DFT results

[r²SCAN+rVV10] RuO2/o-Hf0.5Zr0.5O2/RuO2 stack in short circuit ((001)-oriented Pca2_1 film, O-terminated (100) electrodes), 8 cation planes thick, ordered alloy, rutile RuO2 strained to fit the film, abrupt single-domain model, polarization counted from cubic fluorite, with 1/2 O removed and 1/2 N added for each outermost cation at its top interface (remark: not checked against measurements; an electrode reconstructed; an energy is sensitive to spin): energy difference between the polarities (polarized up minus down) = 0.36 J/m²
[PBEsol on r²SCAN+rVV10 geometries] TiN/o-Hf0.5Zr0.5O2/TiN stack in short circuit ((001)-oriented Pca2_1 film, Ti-terminated (111) electrodes), 8 cation planes thick, ordered alloy, rock-salt TiN strained to fit the film, abrupt single-domain model, polarization counted from cubic fluorite, with Sc in place of all the outermost cations and 1/2 O removed for each outermost cation at its top interface (remark: not checked against measurements): energy difference between the polarities (polarized up minus down) = -0.50 J/m²
[PBEsol with a finer k-mesh on r²SCAN+rVV10 geometries] wurtzite Al0.67Sc0.33N(0001) film sandwiched between two Mo(110) electrodes under short-circuit boundary conditions, 8 cation planes thick, ordered alloy with zigzag chains of the rarer cation, bcc Mo strained to fit the film, abrupt single-domain model, with W in place of the metal of the electrode's first plane at its top interface (remark: not checked against measurements): energy difference between the polarities (polarized up minus down) = -0.19 J/m²
[r²SCAN+rVV10] shorted capacitor of wurtzite Al0.67Sc0.33N (0001) on Pt(111) and under Nb-ended NbN(111), 8 cation planes thick, ordered alloy with zigzag chains of the rarer cation, fcc Pt and rock-salt NbN strained to fit the film, abrupt single-domain model (remark: not checked against measurements; the top electrode is strained by up to 5.0%): energy difference between the polarities (polarized up minus down) = 2.26 J/m², voltage on the top electrode that makes both polarities equally stable (to first order) = -1.10 V
[LDA on r²SCAN+rVV10 geometries] shorted capacitor of polar (Pca21) ZrO2 (001) on Ti-ended TiN(111) and under Mo(110), 8 cation planes thick, rock-salt TiN and bcc Mo strained to fit the film, abrupt single-domain model, polarization counted from cubic fluorite (remark: not checked against measurements): energy difference between the polarities (polarized up minus down) = -0.46 J/m²
[PBEsol with a finer k-mesh on r²SCAN+rVV10 geometries] TaN/o-Hf0.5Zr0.5O2/TaN stack in short circuit ((001)-oriented Pca2_1 film, Ta-terminated (111) electrodes), 8 cation planes thick, ordered alloy, rock-salt TaN strained to fit the film, abrupt single-domain model, polarization counted from cubic fluorite, with 1/2 F added for each outermost cation at its top interface (remark: not checked against measurements; an electrode reconstructed): energy difference between the polarities (polarized up minus down) = -0.07 J/m²
[PBEsol with a finer k-mesh on r²SCAN+rVV10 geometries] a shorted capacitor of tetragonal (P4mm) PbTiO3 (001) between Ir(001) electrodes, 16 cation planes thick, ending in TiO2 below and PbO above, fcc Ir strained to fit the film, abrupt single-domain model (remark: not checked against measurements): energy difference between the polarities (polarized up minus down) = -0.91 J/m²
[LDA on r²SCAN+rVV10 geometries] wurtzite Al0.67Sc0.33N(0001) film sandwiched between Ti-terminated TiN(111) electrodes under short-circuit conditions, 8 cation planes thick, ordered alloy with zigzag chains of the rarer cation, rock-salt TiN strained to fit the film, single domain, with 1/3 O added for each outermost cation at its top interface (remark: not checked against measurements; the electrode is strained by up to 5.6%; an interface reacted): energy difference between the polarities (polarized up minus down) = -0.39 J/m²
[PBEsol with a finer k-mesh on r²SCAN+rVV10 geometries] wurtzite AlN(0001) film sandwiched between two Pt(111) electrodes under short-circuit boundary conditions, 8 cation planes thick, fcc Pt strained to fit the film, single domain, with 1/3 F added for each outermost cation at its top interface (remark: not checked against measurements; an electrode reconstructed; an interface reacted): energy difference between the polarities (polarized up minus down) = -0.27 J/m²
[PBEsol with a finer k-mesh on r²SCAN+rVV10 geometries] wurtzite Al0.67Sc0.33N(0001) film sandwiched between two Pt(111) electrodes under short-circuit boundary conditions, 8 cation planes thick, ordered alloy with zigzag chains of the rarer cation, fcc Pt strained to fit the film, abrupt single-domain model, with 1 N removed and 1 O added for each outermost cation at its top interface (remark: not checked against measurements): energy difference between the polarities (polarized up minus down) = 0.04 J/m²
[RPBE on r²SCAN+rVV10 geometries] a shorted capacitor of polar (Pca21) HfO2 (001) between Ti-ended TiN(111) electrodes, 8 cation planes thick, rock-salt TiN strained to fit the film, abrupt single-domain model, polarization counted from cubic fluorite, with 1 O removed for each outermost cation at its top interface (remark: not checked against measurements; an energy is sensitive to spin): energy difference between the polarities (polarized up minus down) = 0.02 J/m²
[PBEsol with a finer k-mesh on r²SCAN+rVV10 geometries] ferroelectric o-phase (Pca21) Hf0.5Zr0.5O2 (001) layer between two grounded Mo (110) contacts, 8 cation planes thick, ordered alloy, bcc Mo strained to fit the film, single domain, polarization counted from cubic fluorite, with Ge in place of all the outermost cations at its top interface (remark: not checked against measurements; an interface reacted): energy difference between the polarities (polarized up minus down) = -0.27 J/m²
[LDA on r²SCAN+rVV10 geometries] tetragonal P4mm PbZr0.5Ti0.5O3(001) slab between two Ir-terminated IrAl(001) contacts held at the same potential, 16 cation planes thick, ending in (Zr,Ti)O2 below and PbO above, ordered alloy, CsCl-type IrAl strained to fit the film, abrupt single-domain model (remark: not checked against measurements; the electrode is strained by up to 5.7%; an energy is sensitive to the k-mesh): energy difference between the polarities (polarized up minus down) = -0.19 J/m²
[LDA on r²SCAN+rVV10 geometries] tetragonal P4mm PbZr0.5Ti0.5O3(001) slab between two Co-terminated CoAl(001) contacts held at the same potential, 16 cation planes thick, ending in (Zr,Ti)O2 below and PbO above, ordered alloy, CsCl-type CoAl strained to fit the film, abrupt single-domain model (remark: not checked against measurements; an energy is sensitive to spin): energy difference between the polarities (polarized up minus down) = 0.29 J/m²